First-principles data

[CCSD(T)//ωB97X-D3(BJ)] gas-phase dissociative ionization e⁻ + SiCl2(NEt2) → SiCl(NEt2)⁺ + Cl + 2 e⁻ (remark: not checked against measurements): thermochemical threshold energy at 0 K = 11.01 eV
[ωB97M-V//ωB97X-D3(BJ)] gas-phase dissociative ionization e⁻ + MnCp(CO)(N2) → MnCp(CO)⁺ + N2 + 2 e⁻ (remark: not checked against measurements; a ground state's spin is unsure): thermochemical threshold energy at 0 K = 6.25 eV
[CCSD(T)//ωB97X-D3(BJ)] gas-phase dissociative electron attachment e⁻ + ScCl2(OtBu) → ScCl2 + OtBu⁻ (remark: not checked against measurements): thermochemical threshold energy at 0 K = 3.80 eV
[B2GP-PLYP-D3(BJ)//ωB97X-D3(BJ)] gas-phase dissociative ionization e⁻ + Ge(OH)(iPr-amd) → Ge(OH)⁺ + iPr-amd + 2 e⁻, iPr-amd: N,N'-diisopropylacetamidinato (remark: not checked against measurements): thermochemical threshold energy at 0 K = 10.74 eV
[r2SCAN-D4//ωB97X-D3(BJ)] gas-phase ion-pair formation e⁻ + TiF2(NMe2)2 → TiF2(NMe2)⁻ + NMe2⁺ (rearranged) + e⁻ (remark: not checked against measurements; a ground state's spin is unsure): thermochemical threshold energy at 0 K = 8.82 eV
[ωB97M-V//ωB97X-D3(BJ)] gas-phase dissociative ionization e⁻ + YH(NMe2)2 → YH(NMe2)⁺ + NMe2 + 2 e⁻ (remark: not checked against measurements): thermochemical threshold energy at 0 K = 9.24 eV
[CCSD(T)//ωB97X-D3(BJ)] gas-phase ion-pair formation e⁻ + AlCl2(OSiMe3) → AlCl(OSiMe3)⁺ (rearranged) + Cl⁻ + e⁻ (remark: not checked against measurements): thermochemical threshold energy at 0 K = 8.35 eV
[CCSD(T)//ωB97X-D3(BJ)] gas-phase dissociative ionization e⁻ + Ge(vinyl)3 → Ge(vinyl)2 + C2H3⁺ + 2 e⁻ (remark: not checked against measurements): thermochemical threshold energy at 0 K = 10.96 eV
[r2SCAN-D4//ωB97X-D3(BJ)] the gas-phase dissociative ionization e⁻ + NbCl5(NCMe) → NbCl4(NCMe) + Cl⁺ + 2 e⁻, NCMe: acetonitrile (remark: not checked against measurements): thermochemical threshold energy at 0 K = 16.10 eV
[CCSD(T)//ωB97X-D3(BJ)] reaction Mo(C2H4)(CO)3(g) + e⁻ → Mo(C2H4)(CO)2⁺(g) + CO(g) + 2e⁻ (remark: not checked against measurements; a ground state's spin is unsure): thermochemical threshold energy at 0 K = 9.12 eV
[r2SCAN-D4//ωB97X-D3(BJ)] the gas-phase dissociative ionization e⁻ + Hf(NMe2)3(SMe) → Hf(NMe2)2(SMe) + NMe2⁺ (rearranged) + 2 e⁻ (remark: not checked against measurements): thermochemical threshold energy at 0 K = 9.93 eV
[PBE0-D3(BJ)//ωB97X-D3(BJ)] gas-phase dissociative electron attachment e⁻ + TiH(vinyl)3 → Ti(vinyl)3 + H⁻ (remark: not checked against measurements): thermochemical threshold energy at 0 K = 1.80 eV
[r2SCAN-D4//ωB97X-D3(BJ)] gas-phase dissociative electron attachment e⁻ + Ti(NHMe)(NMe2)3 → Ti(NMe2)3⁻ + NHMe (remark: not checked against measurements; a ground state's spin is unsure): thermochemical threshold energy at 0 K = 3.53 eV
[ωB97M-V//ωB97X-D3(BJ)] gas-phase ion-pair formation e⁻ + RuH(iPr-amd)(CO)2 → RuH(CO)2⁻ + iPr-amd⁺ (rearranged) + e⁻, iPr-amd: N,N'-diisopropylacetamidinato (remark: not checked against measurements): thermochemical threshold energy at 0 K = 8.13 eV
[r2SCAN-D4//ωB97X-D3(BJ)] gas-phase dissociative electron attachment e⁻ + MgPhCl → MgPh⁻ + Cl (remark: not checked against measurements): thermochemical threshold energy at 0 K = 3.76 eV
[CCSD(T)//ωB97X-D3(BJ)] gas-phase ion-pair formation e⁻ + Hnacnac → CH3NC(CH3)CHC(CH3)NH⁺ (rearranged) + CH3⁻ + e⁻, parent molecule: N,N'-dimethyl-2,4-pentanediimine (enamine) (remark: not checked against measurements): thermochemical threshold energy at 0 K = 7.83 eV
[ωB97M-V//ωB97X-D3(BJ)] gas-phase ion-pair formation e⁻ + WO2(NMe2) → WO2⁻ + NMe2⁺ (rearranged) + e⁻ (remark: not checked against measurements): thermochemical threshold energy at 0 K = 7.88 eV
[B2GP-PLYP-D3(BJ)//ωB97X-D3(BJ)] the gas-phase dissociative ionization e⁻ + Se(NMe2)(OH) → Se(OH) + NMe2⁺ (rearranged) + 2 e⁻ (remark: not checked against measurements): thermochemical threshold energy at 0 K = 7.98 eV
[B2GP-PLYP-D3(BJ)//ωB97X-D3(BJ)] gas-phase dissociative ionization e⁻ + Sn(iPr)(NMe2) → Sn(iPr) + NMe2⁺ (rearranged) + 2 e⁻ (remark: not checked against measurements): thermochemical threshold energy at 0 K = 8.52 eV
[CCSD(T)//ωB97X-D3(BJ)] gas-phase dissociative ionization e⁻ + SiPhF2 → SiPhF⁺ + F + 2 e⁻ (remark: not checked against measurements): thermochemical threshold energy at 0 K = 13.47 eV
[ωB97M-V//ωB97X-D3(BJ)] the gas-phase dissociative electron attachment e⁻ + CrO2(OEt)2 → CrO(OEt)2 + O⁻ (remark: not checked against measurements; the double hybrid and the other functionals disagree): thermochemical threshold energy at 0 K = 2.57 eV
[B2GP-PLYP-D3(BJ)//ωB97X-D3(BJ)] gas-phase ion-pair formation e⁻ + Ti(OMe)4(SMe2) → Ti(OMe)4⁻ + Me2S⁺ + e⁻ (remark: not checked against measurements): thermochemical threshold energy at 0 K = 8.75 eV
[CCSD(T)//ωB97X-D3(BJ)] the gas-phase dissociative electron attachment e⁻ + Fe(allyl)2 → Fe(allyl) + allyl⁻ (remark: not checked against measurements; some of this molecule's thresholds have a large triples correction; a ground state's spin is unsure): thermochemical threshold energy at 0 K = 2.99 eV
[ωB97M-V//ωB97X-D3(BJ)] the gas-phase ion-pair formation e⁻ + PtMe3(NH2) → PtMe2(NH2)⁺ + CH3⁻ + e⁻ (remark: not checked against measurements): thermochemical threshold energy at 0 K = 9.29 eV